TiVSi$_{2}$ (space group Pmmm) / PBE / formation energy: -0.41 eV/atom
Ru$_{2}$CoNi (space group Pmmm) / r2SCAN (remark: doubtful: it includes the strain energy of another functional's geometry) / formation energy: 0.21 eV/atom